First-principles data

Q: What does r2SCAN give for Y₂AuIn (space group P4/mmm)?
A: The electrons per atom (filled shells, Y 4d) is 2.1, the band centre from the Fermi level (filled shells, Y 4d) is -2.37 eV, the electrons per atom (filled shells, Au 5d) is 9.6, the band centre from the Fermi level (filled shells, Au 5d) is -5.09 eV, the electrons per atom (filled shells, In 5s) is 1.2 and the band centre from the Fermi level (filled shells, In 5s) is -5.76 eV.

Task: estimate the r2SCAN result for LaMgNi₂Zn₂ (space group P3̄m1).
Answer: electrons per atom (filled shells, Zn 3d) 10 and band centre from the Fermi level (filled shells, Zn 3d) -7.36 eV

Q: What does r2SCAN give for Ag3Ga (space group Pmmn)?
A: The electrons per atom (filled shells, Ag 4d) is 9.8, the band centre from the Fermi level (filled shells, Ag 4d) is -5.06 eV, the electrons per atom (filled shells, Ga 4s) is 1.5, the band centre from the Fermi level (filled shells, Ga 4s) is -6.37 eV, the electrons per atom (filled shells, Ga 4p) is 2.6 and the band centre from the Fermi level (filled shells, Ga 4p) is -3.25 eV.

Task: estimate the r2SCAN result for ordered Cs₁.₅K₀.₅CrO₄ (space group P3̄m1).
Answer: electrons per atom (filled shells, O 2p) 4.8 and band centre from the valence band top (filled shells, O 2p) -1.57 eV

Q: What does r2SCAN+rVV10 give for RbSbP2S6 (space group P21)?
A: The electrons per atom (filled shells, Rb 4p) is 6.0, the band centre from the valence band top (filled shells, Rb 4p) is -9.66 eV, the electrons per atom (filled shells, Sb 5s) is 1.9, the band centre from the valence band top (filled shells, Sb 5s) is -7.71 eV, the electrons per atom (filled shells, Sb 5p) is 2.3 and the electrons per atom (filled shells, P 3p) is 2.9.

Task: estimate the r2SCAN result for ordered Cs₁.₅Na₀.₅AgH₃ (space group P3̄m1).
Answer: electrons per atom (filled shells, Cs 5p) 6.0, band centre from the valence band top (filled shells, Cs 5p) -8.45 eV, electrons per atom (filled shells, Ag 4d) 9.9, band centre from the valence band top (filled shells, Ag 4d) -3.27 eV, electrons per atom (filled shells, H 1s) 1.5 and band centre from the valence band top (filled shells, H 1s) -1.94 eV

Q: What does r2SCAN give for Y₃RhAu₂Zn₃ (space group P6̄2m)?
A: The electrons per atom (filled shells, Zn 3d) is 10 and the band centre from the Fermi level (filled shells, Zn 3d) is -7.29 eV.

Q: What does r2SCAN give for FeRhPt₂ (space group P4/mmm)?
A: The electrons per atom (filled shells, Fe 3d) is 6.5, the band centre from the Fermi level (filled shells, Fe 3d) is -3.40 eV, the electrons per atom (filled shells, Rh 4d) is 8.2, the band centre from the Fermi level (filled shells, Rh 4d) is -2.69 eV, the electrons per atom (filled shells, Pt 5d) is 9.0 and the band centre from the Fermi level (filled shells, Pt 5d) is -3.70 eV.

Task: estimate the r2SCAN result for ordered Ge₀.₃₁₂₅Si₀.₆₈₇₅ (space group Cm).
Answer: electrons per atom (filled shells, Ge 4s) 1.3, band centre from the valence band top (filled shells, Ge 4s) -9.33 eV, electrons per atom (filled shells, Ge 4p) 2.8, band centre from the valence band top (filled shells, Ge 4p) -3.64 eV, electrons per atom (filled shells, Si 3p) 2.8 and band centre from the valence band top (filled shells, Si 3p) -3.82 eV

Task: estimate the r2SCAN result for Y₆NSe₃S₂ (space group C2/m).
Answer: electrons per atom (filled shells, Y 4d) 1.9, band centre from the Fermi level (filled shells, Y 4d) -3.37 eV, electrons per atom (filled shells, N 2p) 4.1, band centre from the Fermi level (filled shells, N 2p) -4.07 eV, electrons per atom (filled shells, Se 4p) 4.7 and band centre from the Fermi level (filled shells, Se 4p) -4.66 eV

Task: estimate the r2SCAN+rVV10 result for C₂₈H₂₈Br₂N₄O₁₀Zn (space group P1̄).
Answer: electrons per atom (filled shells, C 2p) 2.7, band centre from the valence band top (filled shells, C 2p) -5.60 eV, electrons per atom (filled shells, O 2p) 4.8, band centre from the valence band top (filled shells, O 2p) -4.12 eV, electrons per atom (filled shells, Br 4p) 5.0 and band centre from the valence band top (filled shells, Br 4p) -2.67 eV

Q: What does r2SCAN give for Cs₂SrV₂O₇ (space group C2/c)?
A: The electrons per atom (filled shells, Cs 5p) is 5.9, the band centre from the valence band top (filled shells, Cs 5p) is -6.21 eV, the electrons per atom (filled shells, V 3d) is 3.0, the band centre from the valence band top (filled shells, V 3d) is -2.57 eV, the electrons per atom (filled shells, O 2p) is 4.9 and the band centre from the valence band top (filled shells, O 2p) is -1.51 eV.

Q: What does r2SCAN give for Hf4GaAsN2 (space group P-6m2)?
A: The electrons per atom (filled shells, Hf 5d) is 2.8, the band centre from the Fermi level (filled shells, Hf 5d) is -3.42 eV, the electrons per atom (filled shells, Ga 4s) is 1.2, the band centre from the Fermi level (filled shells, Ga 4s) is -6.57 eV, the electrons per atom (filled shells, Ga 4p) is 2.2 and the band centre from the Fermi level (filled shells, Ga 4p) is -2.75 eV.

Task: estimate the r2SCAN result for Sr₂Cu₂ZrS₅ (space group C2/m).
Answer: electrons per atom (filled shells, Cu 3d) 9.7, band centre from the valence band top (filled shells, Cu 3d) -2.29 eV, electrons per atom (filled shells, Zr 4d) 2.7, electrons per atom (filled shells, S 3p) 5.1 and band centre from the valence band top (filled shells, S 3p) -3.47 eV

Task: estimate the r2SCAN result for V10Mo (space group C2/m).
Answer: electrons per atom (filled shells, V 3d) 4.0, band centre from the Fermi level (filled shells, V 3d) -1.44 eV, electrons per atom (filled shells, Mo 4d) 5.5 and band centre from the Fermi level (filled shells, Mo 4d) -2.19 eV

Task: estimate the r2SCAN result for La2Rh3Ir3B4 (space group P2/m).
Answer: electrons per atom (filled shells, Ir 5d) 7.8, band centre from the Fermi level (filled shells, Ir 5d) -3.62 eV, electrons per atom (filled shells, B 2p) 2.4 and band centre from the Fermi level (filled shells, B 2p) -4.47 eV

Q: What does r2SCAN+U give for V3(PO4)4 (space group P21/c)?
A: The electrons per atom (filled shells, V 3d) is 2.9, the band centre from the valence band top (filled shells, V 3d) is -3.90 eV, the electrons per atom (filled shells, P 3p) is 1.0, the band centre from the valence band top (filled shells, P 3p) is -6.32 eV, the electrons per atom (filled shells, O 2p) is 5.0 and the band centre from the valence band top (filled shells, O 2p) is -4.07 eV.

Task: estimate the r2SCAN result for Ag₅Au₂ (space group C2/c).
Answer: electrons per atom (filled shells, Ag 4d) 9.9, band centre from the Fermi level (filled shells, Ag 4d) -4.68 eV, electrons per atom (filled shells, Au 5d) 9.8 and band centre from the Fermi level (filled shells, Au 5d) -4.29 eV

Q: What does r2SCAN give for V6GaSi (space group Amm2)?
A: The electrons per atom (filled shells, Si 3p) is 3.2 and the band centre from the Fermi level (filled shells, Si 3p) is -3.76 eV.

Task: estimate the r2SCAN result for Sc₂(TeO₃)₃ (scandium tellurite) (space group P2₁/c).
Answer: electrons per atom (filled shells, O 2p) 5.0 and band centre from the valence band top (filled shells, O 2p) -2.47 eV

Q: What does r2SCAN+rVV10 give for Rb₄La₃CeS₈ (space group R3̄m)?
A: The electrons per atom (filled shells, Rb 4p) is 6.0, the band centre from the valence band top (filled shells, Rb 4p) is -11.73 eV, the electrons per atom (filled shells, La 5d) is 1.7, the electrons per atom (filled shells, La 4f) is 0.2, the band centre from the valence band top (filled shells, La 4f) is -2.46 eV and the electrons per atom (filled shells, Ce 5d) is 1.7.

Task: estimate the r2SCAN result for MnRhCuAu (space group I4̄m2).
Answer: electrons per atom (filled shells, Au 5d) 9.7 and band centre from the Fermi level (filled shells, Au 5d) -5.04 eV

Q: What does r2SCAN+rVV10 give for CsCu2I2Br (space group P21/m)?
A: The electrons per atom (filled shells, Cs 5p) is 6.0, the band centre from the valence band top (filled shells, Cs 5p) is -8.51 eV, the electrons per atom (filled shells, Cu 3d) is 9.9, the band centre from the valence band top (filled shells, Cu 3d) is -1.28 eV, the electrons per atom (filled shells, I 5p) is 5.6 and the band centre from the valence band top (filled shells, I 5p) is -2.68 eV.

Q: What does r2SCAN+U give for LuCuB5O10 (space group Ibam)?
A: The electrons per atom (filled shells, B 2p) is 1.1, the band centre from the valence band top (filled shells, B 2p) is -5.57 eV, the electrons per atom (filled shells, O 2p) is 4.9 and the band centre from the valence band top (filled shells, O 2p) is -3.57 eV.